At the r2SCAN+rVV10 level, the band of the bend of CH bonded to two C and Ru (mixed with the C-C stretch of CH bonded to two C and Ru; wag of CH2 bonded to two C; the 2nd highest in wavenumber of 5 such; one mode per cell) at the reacting site after the step O-H* + Ru(EtCp)(dmpd) → O-Ru(EtCp)* + Hdmpd (dmpd = 2,4-dimethylpentadienyl) on α-cristobalite SiO2(101) surface with 4.9 single silanol groups per nm² (1.6 nm² supercell) (remark: the product may have lower forms) shows a weight of the assigned motion in the band of 28 %.
At the r2SCAN+rVV10 level, the band of the scissor of NH2 bonded to Si (mixed with the antisymmetric deformation of CH3 bonded to N; one mode per cell) at the reacting site after the step N-H* + SiMe2(NMe2)2 → N-SiMe(NMe2)2* + CH4 on β-Si3N4(0001) with 6.0 NH2/nm² and 6.0 NH/nm² (1.5 nm² supercell) (remark: the product may have lower forms) shows a weight of the assigned motion in the band of 67 %.
According to r2SCAN+rVV10, the band of the skeletal bend at N bonded to two C and Si (mixed with the motion of the slab's own bonds; one mode per cell) at the reacting site after the step Si-H* + Hf(NEtMe)4 → Si-NEtMe* + HfH(NEtMe)3 on Si(100)-(2×1), with one H on each dimer atom (1.2 nm² cell) (remark: the product may have lower forms; less sure, as it couples to atoms that were held) has a weight of the assigned motion in the band of 19 %.